DFT results

Q: What does LDA give for Ba-substituted perovskite SrTiO3 (1 Ba on Sr sites per 4 formula units) ((001)-oriented film under +1% biaxial strain, space group Pm) (remark: not checked against measurements; for one orientation of the dopants)?
A: The strain energy relative to the stress-free cell is 9.8 meV per formula unit and the mean in-plane stress (positive if tensile) is 2.6 GPa.

Task: estimate the r²SCAN result for a Zn atom (with a share of the trapped electrons; neighbours O at 2.00, 2.01 and 2.06 Å; nearest metal Ga at 2.56 Å; 1.79 Å from the defect) at an O vacancy (charge 0; the missing O was bonded to 1 Ga and 3 Zn; nearest metals Zn at 1.5 Å, Ga at 1.7 Å, Zn at 1.8 Å, Zn at 2.5 Å and Ga at 3.3 Å) in gallium zinc oxide (amorphous, 1 Ga per 1 Zn) (remark: such values missed their lab check; a learned potential made the glass; the sign means little, as η is near 1).
Answer: quadrupole coupling C_Q of ⁶⁷Zn 15.4 MHz and field-gradient asymmetry η 0.92

Q: What does HISS + transition-state theory with r2SCAN prefactors give for H interstitial in amorphous In-Ga-Zn-O (In:Ga:Zn = 1:1:4) (sample #1, 156 atoms) (remark: a learned potential made the glass; the activation energy is too high, to judge by measurements; the highest saddle's energy is only estimated)?
A: The log10 of the defect's diffusivity in cm²/s (charge +1, at 100 °C) is -17.7, the log10 of the defect's diffusivity in cm²/s (charge +1, at 200 °C) is -14.0, the log10 of the defect's diffusivity in cm²/s (charge +1, at 300 °C) is -11.6 and the log10 of the defect's diffusivity in cm²/s (charge +1, at 400 °C) is -10.0.

Task: estimate the ωB97M-V/C-PCM//B3LYP-D4 with no outer waters and a literature proton hydration energy result for the aqueous equilibrium [Sc(H2O)7]³⁺ ⇌ [Sc(OH)(H2O)5]²⁺ + H2O + H⁺ (remark: the same calculation in ωB97M-V/SMD missed its lab check).
Answer: pKa at 25 °C -9.4

Q: What does transition-state theory on optB88-vdW//r2SCAN+rVV10 give for the reaction O-H* + HfCp2Cl2 → O-Hf(C5H5)2Cl* + HCl (HfCp2Cl2 = dichlorobis(cyclopentadienyl)hafnium) on methylated amorphous SiO2 (a model of SiOCH), with 2.8 Si-CH3 and 1.4 OH per nm² (1.45 nm² cell, gas at 10 Pa) (remark: r2SCAN+rVV10 missed its lab check on sticking probabilities; one patch of a glass that a learned potential made; the slab may have a lower form)?
A: The log10 of the net rate per site in s⁻¹, ignoring competing reactions (150 °C) is 2.1, the log10 of the net rate per site in s⁻¹, ignoring competing reactions (250 °C) is 1.2, the log10 of the net rate per site in s⁻¹, ignoring competing reactions (350 °C) is 0.6 and the log10 of the net rate per site in s⁻¹, ignoring competing reactions (450 °C) is 0.2.

Q: What does RPBE give for an individual Ru atom on the (111) surface of Cu (remark: the same calculation in r2SCAN+rVV10 missed its lab check on barriers)?
A: The hopping diffusion barrier in the easiest direction is 0.011 eV.

Task: estimate the r2SCAN on r2SCAN+rVV10 geometries result for a free-standing (010) film of 6 cation layers cut from monoclinic (P21/c) HfO2 (with 1 × (O replaced by 2 Cl) on each face per 26 Å² cell) (remark: not checked against measurements).
Answer: surface energy (mean of both faces, relative to the crystal and free HCl and H2O at 0 K) 1.26 J/m2, energy relative to the bulk monoclinic (P21/c) phase and free HCl and H2O at 0 K 345.2 meV per cation, energy change from the bare film (per O replaced by 2 Cl, taking up HCl and giving off H2O, negative if favorable) -0.500 eV and magnitude of the difference between its faces' vacuum levels 0.02 eV

Q: What does a mean-field microkinetic model on optB88-vdW//rev-vdW-DF2 (worse than guessing on published processes) give for thermal ALD of Mo3Si on Si-terminated Mo3Si(110) from MoCl5, then SiH3N(CH3)2 (doses: 10 Pa for 2 s then 100 Pa for 10 s, with 5 s purges) (remark: this model missed its lab check; some by-products' volatility is assumed; saturation is unsure, as dense layers rebuild the surface; no growth of Mo3Si, with solid C favoured; that may be false, as this functional puts deposition too far uphill; the amount may depend on the film's assumed reach)?
A: The net Mo growth per cycle (200 °C) is 0.045 atoms/nm² and the net Si growth per cycle (200 °C) is 0.090 atoms/nm².

Q: What does r2SCAN-D4/SMD//B3LYP-D4 with no outer waters give for the aqueous conversion of [Co(C2H7NO)(H2O)4]³⁺ (octahedral, singlet, ligand bound by 1 alcohol OH and 1 amine N, protonated at coordinated alcohol O) to [Co(C2H7NO)(H2O)5]³⁺ (octahedral, quintet, ligand bound by 1 alcohol O, protonated at amine N) (balanced by liquid water; ligand, in any protonation state: ethanolamine) (remark: not checked against measurements)?
A: The standard Gibbs energy change at 25 °C is 0.5 kJ/mol.

Task: estimate the r2SCAN-D4//ωB97X-D3(BJ) result for gaseous In(NHMe) (name: (methylamido)indium) (remark: not checked against measurements; more diffuse functions might bind the anion more).
Answer: adiabatic electron affinity 0.25 eV and anion vertical detachment energy 0.24 eV

Q: What does r2SCAN-D4//ωB97X-D3(BJ) give for the ion-pair process e⁻ + ZnCl(NiPr2)(g) → ZnCl⁻(g) + NiPr2⁺(g, rearranged) + e⁻ (remark: not checked against measurements)?
A: The thermochemical threshold energy at 0 K is 6.06 eV.

Q: What does transition-state theory on HSE06-D3(BJ)//r2SCAN+rVV10 give for the reaction MoOF4 → MoOF3* + F* on amorphous Ta2O5 with 4.7 OH per nm² (1.27 nm² cell, gas at 10 Pa) (remark: r2SCAN+rVV10 missed its lab check on sticking probabilities; includes a surface proton's move; one patch of a glass that a learned potential made; the slab has a lower form; with estimated vibrations)?
A: The log10 of the rate constant of the reaction from the adsorbed state in s⁻¹ (250 °C) is 5.0.

Q: What does LAK give for tin tantalum sulfide (SnTa3S6) (P63/mcm, hexagonal) (DFT-r2SCAN optimised crystal structure)?
A: The ballistic conductance per area (across the (0001) plane) is 0.0544 ×10¹⁵ S/m², the ballistic conductance per area (across the (10-10) plane) is 0.246 ×10¹⁵ S/m², the ballistic conductance per area (across the (11-20) plane) is 0.248 ×10¹⁵ S/m² and the ballistic conductance per area (across the (10-11) plane) is 0.233 ×10¹⁵ S/m².

Q: What does LC-ωPBE-D3(BJ)/SMD//B3LYP-D4 give for the Si–Si bond-breaking reaction between OH⁻ and Si(GeH3)(SiH3)(OH)-SiH3, a cluster model for SiGe, in water (extra explicit waters: 3, etchant: 1 M, mechanism: associative) (remark: this method missed its lab check)?
A: The Gibbs energy barrier at 25 °C (largest rise from the reactants or any minimum reached first) is 62.4 kJ/mol and the log10 of the Eyring rate per bond in s⁻¹ (25 °C, 1 mol/L of etchant) is 1.9.

Q: What does r2SCAN on r2SCAN+rVV10 geometries give for an N atom (bonded to H and 2 C, and to Mo of the surface) of intact adsorbed pyrrole on bare Mo(110) (coverage 0.89 per nm²)?
A: The Bader charge of N (ground state) is -1.22 e, the Bader charge of N (with the core hole, counting its charge) is -1.21 e and the adsorbate's gain of Bader electrons with the core hole (which overstates the charge transfer) is 0.74.

Q: What does HSE06 on r2SCAN geometries give for the twinned slab bounded by two (111) twin boundaries three interplanar spacings apart in indium monophosphide (F-43m, cubic) (both interfaces combined, period 51 Å) (remark: not checked against measurements; a shift away from the gap comes only from the repetition)?
A: The calculated band gap narrowing is -0.006 eV, the valence band edge relative to the perfect crystal's is 0.007 eV and the conduction band edge relative to the perfect crystal's is 0.013 eV.

Task: estimate the CCSD(T)//ωB97X-D3(BJ) result for gaseous OCH3 (name: methoxy radical) (remark: not checked against measurements).
Answer: vertical ionization energy 10.87 eV, adiabatic ionization energy (the cation is rearranged) 7.14 eV, vertical electron affinity 1.36 eV and anion vertical detachment energy 1.68 eV

Task: estimate the r2SCAN+rVV10 result for Zr-substituted perovskite SrTiO3 (1 Zr on Ti sites per 4 formula units) ((001)-oriented film under +1% biaxial strain, space group P1, pseudocubic setting with a ≤ b) (remark: this method missed its lab check; for one orientation of the dopants; the cell is polar, so this may be a frozen ferroelectric's response; r2SCAN+rVV10 missed a lab check of how strain shifts anatase's soft mode; omits the quantum motion that keeps real SrTiO3 non-polar).
Answer: soft-mode frequency along a 136 cm-1, soft-mode frequency along b 45 cm-1, soft-mode frequency along c 154 cm-1, soft-mode share of the ionic permittivity along a 0.13, soft-mode share of the ionic permittivity along b 0.13 and soft-mode share of the ionic permittivity along c 0.16

Q: What does r²SCAN give for an Al vacancy (VAl) in intermetallic Ni2Al3 (P-3m1, trigonal) (remark: this method missed its lab check on diffusion in compounds)?
A: The effective formation energy (stoichiometric crystal at 300 °C) is 3.02 eV.

Task: estimate the dielectric-dependent r2SCAN hybrid on r2SCAN geometries result for C interstitial at the interstitial-type Frank partial dislocation in elemental silicon (Fd-3m, cubic) (Burgers vector 1/3⟨111⟩, line along ⟨110⟩, fault plane (111), core structure: 5/7 ring, with every atom fourfold, one defect per 15.4 Å of line) (remark: the same calculation in r2SCAN missed its lab check).
Answer: binding energy to the dislocation (positive if they attract, charge 0) 2.63 eV

Q: What does r²SCAN give for an O atom (neighbours Ga at 1.88 Å (which has 4 O), Zn at 2.09 Å (5 O), In at 2.21 Å (4 O), In at 2.36 Å (5 O); 3.15 Å from the defect) at an O vacancy (charge +1; the missing O was bonded to 2 In and 1 Zn; nearest metals In at 1.9 Å, In at 1.9 Å, Zn at 2.9 Å, Zn at 3.4 Å and Ga at 3.6 Å) in glassy InGaZnO4 (remark: not checked against measurements; a learned potential made the glass; this form is never the stable one in HSE06)?
A: The isotropic ¹⁷O hyperfine coupling is -76.0 MHz, the principal ¹⁷O hyperfine value (smallest in size) is -59.0 MHz, the principal ¹⁷O hyperfine value (middle in size) is -59.0 MHz and the principal ¹⁷O hyperfine value (largest in size) is -110 MHz.

Q: What does r2SCAN+rVV10 on rescaled r2SCAN geometries give for the bound O–vacancy pair, with the vacancy on the C site, in titanium aluminum carbide (Ti2AlC) (P63/mmc, hexagonal) (O in 6-fold Ti coordination) (remark: not checked against measurements)?
A: The binding energy of interstitial O to the vacancy (positive if they attract, without zero-point energy) is 3.01 eV and the binding energy of interstitial O to the vacancy (positive if they attract, with zero-point energy from r2SCAN) is 3.00 eV.

Task: estimate the GGA-PBEsol result for the band of the symmetric N-H stretch of weakly hydrogen-bonded NH2 bonded to Al (3 modes per cell) at the reacting site after the step N-H* + HfCl4 → N-HfCl3* + HCl on (NH2 + H)/AlN(10-10) at full coverage (one NH2 atop each surface Al, one H atop each surface N) (cell area 0.9 nm²) (remark: not checked against measurements; the product may have lower forms).
Answer: infrared intensity (per cell, field normal to the surface) 15 km/mol

Task: estimate the r²SCAN result for an additional iridium atom in the amorphous Al2O3 matrix (q = 0, average of the lowest-energy sites of the cells) (remark: not checked against measurements; a learned potential made the glass).
Answer: solution energy (against bulk Ir) 4.38 eV and solution energy (against a free Ir atom) -2.73 eV

Q: What does HSE06-D3(BJ)//r2SCAN+rVV10 give for the reaction O-H* + MoCl5 → O-MoCl4* + HCl at a full inhibitor layer of (dimethylamino)trimethylsilane (bound by SiMe3(NMe2) + H* → SiC3H9* + C2H7N; 3.4 per nm²), less one molecule per cell, on amorphous TiO2 surface with an OH density of 4.1 nm⁻² (1.46 nm² supercell) (remark: not checked against measurements; one patch of a glass that a learned potential made)?
A: The transition-state energy (relative to the separated reactants) is -0.31 eV, the activation barrier (from the adsorbed state) is 0.76 eV, the shift of the transition-state energy by the inhibitor (inhibited less uninhibited surface, each at its best site) is 0.81 eV, the reaction energy (from the separated reactants to the adsorbed products) is -1.68 eV and the reaction energy (from the separated reactants to the separated products) is -1.36 eV.

Task: estimate the HSE result for O-vacancy defect in an a-In-Ga-O film composition of In:Ga = 1:2 (atomic) (averaged over sites) (remark: a learned potential made the glass; not checked against measurements).
Answer: lowest single-hop barrier (charge +2, the vacancy moves) 0.72 eV

Q: What does HSE06 ΔSCF on r2SCAN geometries give for substitutional S on the O site (SO) in monoclinic zirconium(IV) oxide (charge 0, on the O site with 3 Zr at 2.05 to 2.16 Å, atom: Zr with 6 O at 2.05 to 2.35 Å and 1 S at 2.40 Å, 2.4 Å from the defect) (remark: such values missed their lab check, which had only other elements)?
A: The core-level Zr 3d binding-energy shift (relative to the perfect crystal) is -0.37 eV.

Q: What does ωB97X-D3(BJ) give for the gas-phase transition state leading from C6H5NH2 and cyclic OSiH2OSiH2OSiH2OSiH2 to C6H5NHSiH2OSiH2OSiH2OSiH2OH (singlet path; second reactant: a molecular model of a siloxane ring of four Si; surface modeled: silica)?
A: The magnitude of the imaginary frequency is 201 cm-1 and the total Hirshfeld charge on the first reactant's atoms is 0.36 e.

Q: What does HSE06 ΔSCF on r2SCAN+rVV10 geometries give for a surface O atom (bonded to 2 Al; 3.7 Å below the adsorbate-free surface's top heavy atom) beside reacted H2O (split into OH (on Al) and H (on O)) on clean amorphous Al2O3 (0.90 nm⁻² coverage) (remark: one small patch, and a learned potential made the glass; other products may be lower)?
A: The core-level O 1s binding energy (from the vacuum level of the adsorbate-free surface, calibrated to one measured line) is 535.48 eV and the core-level O 1s binding-energy shift (relative to the substrate's own line) is -1.34 eV.

Task: estimate the ωB97M(2)//PBE0-D3(BJ) result for the gas-phase reaction HfH3 → HfH2 + H (remark: not checked against measurements).
Answer: bond dissociation enthalpy at 298 K 315.2 kJ/mol

Task: estimate the a collision-limit estimate on PBE0-D3(BJ) result for the gas-phase reaction B(NH2)2(NMe2) → B(NH2)(NMe2) + NH2 (remark: not checked against measurements).
Answer: log10 of an upper bound on the high-pressure rate constant in s⁻¹ (200 °C) -36.2, log10 of an upper bound on the high-pressure rate constant in s⁻¹ (300 °C) -26.6 and log10 of an upper bound on the high-pressure rate constant in s⁻¹ (400 °C) -19.9

Task: estimate the r2SCAN+rVV10 result for the etch step (*Si)SiCl3 + *Ge-Cl → *Si-*Ge + SiCl4(g), where the two that stay were already bonded before the step (SiCl4 leaving, with a neighbour's Cl; once the site has reacted with 2 HCl) on Si0.5Ge0.5(100)-(2×1), with one Cl on each dimer atom (1.22 nm² cell) (remark: this method missed its lab check on barriers; includes the strain of a crowded layer; one random arrangement of the alloy).
Answer: activation barrier 1.28 eV and reverse barrier (from the adsorbed products) 0.98 eV